First-principles data

- HfO2/SiO2 on Si0.75Ge0.25(001) pseudomorphically strained to Si, mean line of the regular Ge atoms inside the Si0.75Ge0.25 in a stack: HSE06 ΔSCF (remark: one small model of the interface; the alloy is an ordered stand-in) Ge 2p binding energy relative to gas-phase GeH4 (solid referenced to the Si0.75Ge0.25 valence band maximum, gas to the vacuum level) -7.98 eV